Computed values

zinc-blende ZnS (F-43m), Na on Zn's site next to Na on Zn's site, in its lowest form at each charge by HSE06 (remark: the pair may not be bound; not checked against measurements) -> charge-state transition level (0/2-) referenced to the VBM 1.04 eV, pressure dependence of the (0/-2) level above E_V, d(E_T − E_V)/dP 5 meV/GPa, shift per unit pressure of the (0/-2) trap depth measured from the conduction band edge, E_C − E_T 58 meV/GPa
InAl3P4 (P-43m, #215), Na on the Al site (Na_Al), atomically ordered alloy by HSE06 (remark: a charge may not be stable; the host's gap may be too narrow) -> charge-state transition level (4+/+) referenced to the VBM 0.09 eV, charge-state transition level (4+/+) under the CBM 2.31 eV